[GGA-PBEsol] tetragonal CaSrSb (space group I4/mmm), (100) facet, 4.8 Å thick: surface energy per unit area = 0.57 J m-2
[HSEsol] rhombohedral ZrHf3CN2 (space group R3m), P atom occupying a N lattice site (P_N) (next to 6 Hf), 1 in every 8 substituted: mean density of states in a window of roughly ±0.4 eV centred on EF = 0.355 states/eV per atom
[rVV10] SnPO3F (space group P21/c), sheet, 1 layer: E_vac − E_CBM = 3.29 eV
[HSE] orthorhombic Sn2Cu (space group Pnma), (100) facet, 8.0 Å thick: work function Φ = 4.21 eV
[HSE] Y2IrNi (space group Fm-3m), (110) surface, 9.5 Å film: mean density of states in a window of roughly ±0.2 eV centred on EF = 0.502 states/eV per atom
[GGA-PBEsol] tetragonal VTi2CN2 (space group I4mm), neutral vanadium-site vacancy (v_V), supercell of 30 atoms: mean density of states in a window of roughly ±0.4 eV centred on EF = 0.345 states/eV per atom
[GGA-PBEsol] monoclinic AuAgS2 (space group C2/m): B0 = 46 GPa
[GGA-PBEsol] L21 AlCo2Ta, (110) facet, 6.2 Å thick: surface energy per unit area = 2.39 J m-2
[HSE] tetragonal ordered W1.5Mo0.5Cr (space group P4/mmm), (101) facet, 8.7 Å thick (remark: doubtful: it includes the strain energy of another functional's geometry): surface energy per unit area = 4.02 J m-2
[r²SCAN+rVV10] cubic AlTa3 (space group Pm-3n), Nb atom occupying a Ta lattice site (Nb_Ta), 1 in every 24 substituted: mean density of states in a window of roughly ±0.4 eV centred on EF = 1.124 states/eV per atom
[LDA] monoclinic Cr2MnAg2S6 (space group C2/m), (010) facet, 10.2 Å thick: largest on-site spin moment = 3.165 Bohr magnetons
[PET-OMAD-S (machine-learned potential)] triclinic Al4Ga3InSb4As4 (space group P1): ΔHf = -0.20 eV per atom